DFT results

| Crystal | Symmetry | Method | Result |
|---|---|---|---|
| Rb2Hg3Se4 | Cm, no. 8 | r2SCAN+rVV10 | calculated density 6.74 g cm⁻³; signed distance to the hull of all other phases (positive above) 28 meV per atom; cohesive energy E_c 2.32 eV per atom |
| Rh2TlIn | Fm-3m, no. 225 | r²SCAN | formation enthalpy -0.20 eV per atom |